Computed values

DFT (r2SCAN) gives Co2Ru4Ge2Si (space group Amm2) a density of states within about 0.4 eV of the Fermi energy of 0.742 states/eV per atom, a spin polarization near the Fermi level of -29.86 % and a maximum site-projected spin moment of 1.991 μB.

DFT-PBEsol gives a neutral V vacancy (next to 4 Co and 4 V) in V5Co (space group Cmmm) (36-atom cell) a density of states within about 0.4 eV of the Fermi energy of 1.161 states/eV per atom.

DFT-PBEsol predicts that the neutral point defect V_Al (13-fold site) in TiCo2Al5 (space group I4/mmm, #139) (32 atoms per supercell) has a density of states within about 0.4 eV of the Fermi energy of 0.609 states/eV per atom.

OFR2 gives Hf3TiC2S2 (space group P3m1, #156) a density of states within about 0.4 eV of the Fermi energy of 0.246 states/eV per atom.